Calculated properties

- ScIn$_{7}$N$_{8}$ (C2/m), -1% uniaxial strain along [001]: PET-OMat-S (machine-learned potential) strain energy E$_{s}$ 0.904 meV/atom, tension-positive uniaxial stress -2.340 GPa
- Sr$_{2}$AsF (P4/mmm), -3% biaxial strain in the (001) plane, other dimensions held: SevenNet-l3i5 (machine-learned potential) strain energy E$_{s}$ 18.19 meV/atom, ⟨σ$_{∥}$⟩ (tension positive) -3.977 GPa
- CoNi3Si4 (Pm), +3% shear strain between [100] and [010]: MACE-MPA-0 (machine-learned potential) strain energy E$_{s}$ 4.348 meV/atom, shear stress component 3.881 GPa
- Mn$_{6}$IrPt (P$\bar{6}$m2), +1% biaxial strain in the (0001) plane: PET-OMat-S (machine-learned potential) strain energy E$_{s}$ 2.659 meV/atom, ⟨σ$_{∥}$⟩ (tension positive) 3.491 GPa
- Rh2O3(III)-type In$_{2}$O$_{3}$, -1.5% biaxial strain in the (001) plane: PET-MAD-S 1.6 (machine-learned potential) strain energy E$_{s}$ 4.593 meV/atom, ⟨σ$_{∥}$⟩ (tension positive) -3.947 GPa
- PbSnTe$_{2}$ (P4/mmm), +0.8% uniaxial strain along [001]: PBEsol strain energy E$_{s}$ 0.797 meV/atom, tension-positive uniaxial stress 0.985 GPa
- HfTi3O8 (C222), +2.25% uniaxial strain along [100]: PBEsol strain energy E$_{s}$ 2.888 meV/atom, tension-positive uniaxial stress 3.568 GPa
- Sc$_{2}$GeSiO$_{7}$ (Cm), +1.5% biaxial strain in the (001) plane: rigid-ion Morse (force field) strain energy E$_{s}$ 3.344 meV/atom, ⟨σ$_{∥}$⟩ (tension positive) 2.904 GPa
- LiNbO3-type MnSnO$_{3}$, -1.5% biaxial strain in the (0001) plane: PET-OMat-S (machine-learned potential) strain energy E$_{s}$ 5.114 meV/atom, ⟨σ$_{∥}$⟩ (tension positive) -4.451 GPa
- PtNi$_{3}$ (C2/m), +1% uniaxial strain along [001]: MEAM (force field) strain energy E$_{s}$ 0.900 meV/atom, tension-positive uniaxial stress 2.396 GPa
- WOSe (P$\bar{6}$m2), -3% uniaxial strain along [0001]: rev-vdW-DF2 strain energy E$_{s}$ 2.770 meV/atom, tension-positive uniaxial stress -1.709 GPa
- HgZnS$_{2}$ (P3m1), -2% biaxial strain in the (0001) plane: LDA strain energy E$_{s}$ 6.323 meV/atom, ⟨σ$_{∥}$⟩ (tension positive) -2.296 GPa
- rock-salt LiCl (Fm$\bar{3}$m), -0.8% uniaxial strain along [001]: PBE strain energy E$_{s}$ 0.141 meV/atom, tension-positive uniaxial stress -0.336 GPa
- InGaN$_{2}$ (P$\bar{4}$m2), -3% biaxial strain in the (001) plane, other dimensions held: SevenNet-0 (machine-learned potential) strain energy E$_{s}$ 25.00 meV/atom, ⟨σ$_{∥}$⟩ (tension positive) -10.27 GPa
- Ge$_{3}$Si (P6$_{3}$mc), +4.5% shear strain between [0001] and [1-100]: GFN1-xTB (tight binding) strain energy E$_{s}$ 4.563 meV/atom, shear stress component 1.357 GPa
- theta-Al2O3 (C2/m), +2.25% shear strain between [001] and [010]: MACE-MPA-0 (machine-learned potential) strain energy E$_{s}$ 0.994 meV/atom, shear stress component 1.460 GPa